First-principles data

When O2 Ti1 in Pca21 (at the lattice parameters of HfO2) is calculated with DFT-PBE, the calculated band gap is 1.91 eV. In experiments on unstrained O2 Ti1 (anatase, I41/amd), the band gap is 3.2 eV (bulk value).